Computed values

Compound & Symmetry & Case & Method & Remark & Net spin on the atom (in its Voronoi cell) [electrons] \\
\hline
monoclinic HfO2 & P21/c & S on O's site next to S on O's site, charge +1, spin 1/2, on the O site with 3 Hf at a mean 2.08 Å and the O site with 3 Hf at a mean 2.08 Å, about C1 symmetry, nucleus: Hf with 6 O at 2.04 to 2.25 Å and 1 S at 2.55 Å, 5.09 Å from the atom with the most spin & DD-PBE0 on HSE06 geometries & this charge is never the stable one & 0.067 \\